* the gas-phase reaction Ca(C5Me5)2 → Ca(C5Me5) + C5Me5: ωB97M-V//PBE0-D3(BJ) (remark: not checked against measurements) Gibbs energy of reaction at 700 K and 1 bar 230 kJ/mol
* gas-phase reaction Nb(SiH3)F4 → NbF4 + SiH3: ωB97M-V//PBE0-D3(BJ) (remark: not checked against measurements) Gibbs energy of reaction at 700 K and 1 bar 61 kJ/mol
* the gas-phase reaction Hf(nPr)(OMe)3 → Hf(OMe)3 + nPr: ωB97M-V//PBE0-D3(BJ) (remark: not checked against measurements) Gibbs energy of reaction at 700 K and 1 bar 162 kJ/mol
* gas-phase reaction LaCp2Et → LaCp2 + Et: ωB97M-V//PBE0-D3(BJ) (remark: not checked against measurements) Gibbs energy of reaction at 700 K and 1 bar 140 kJ/mol